Calculated properties

Tellurium-site bismuth (Bi(Te)) in Pb6S5Te (space group P2/m, no. 10) (1-in-4 replacement) was studied in r2SCAN+rVV10 (remark: doubtful), where its substitution energy equals 1.7 eV.
MgCd7Se4Te4 (space group P3m1) (far pair) was studied in GGA-PBEsol (remark: doubtful: the cells may differ in a second way, such as a distortion that only some of them made, so their differences needn't come from the stated change), where its pairwise interaction energy ΔE_int (positive = repulsive) equals -0.242 eV.
Zinc-site magnesium (Mg(Zn)) (6-fold site) in ScZn2 (space group P63/mmc, no. 194) (1-in-24 replacement) was studied in r²SCAN, where its unit-cell parameter a equals 5.239 Å, its c lattice constant equals 8.450 Å, its doped-site bond distance d_avg, averaged over the 6 nearest neighbours equals 2.669 Å and its per-atom volume change ΔV/V0 equals 1.315 %.
Ca8Pd3Au3Zn2 (space group Fmm2, no. 42) was studied in MACE-MPA-0 (machine-learned potential), where its volume equals 25 Å³/atom.
Within SCAN+rVV10, a neutral gallium antisite on the indium site (Ga(In)) (site 1 of 4) in In4GaAs4Sb (space group Imm2, no. 44) (supercell of 30 atoms) is found to have a calculated E_gap (HOMO-LUMO) of 0.000 eV.
Within MACE-MPA-0 (machine-learned potential), the (1 1 0) facet of SnPtO4 (space group I41md, no. 109) (slab thickness = 4.6 Å) is found to have a surface energy γ of 1.2 J m-2.
Within LDA, a 2D sheet of Hf4ZrSe10 (space group C2/m, no. 12) (2-layer slab) is found to have a calculated direct gap Eg,dir of 0.883 eV.
The (10-10) facet of Co2In3 (space group P-3m1, no. 164) (slab thickness = 11.3 Å) was studied in PBEsol+DMFT, where its calculated band gap Eg equals 0.0 eV.